DFT results

At the HSE06+D3(BJ) level, a neutral sulfur vacancy (V_S) (site 7 of 7) in S7 Ta1 Te1 W3 [P3m1] (pure-element reservoirs, 36-atom supercell) (remark: doubtful: it includes the strain energy of another functional's geometry) shows an energy of formation of 3.32 eV.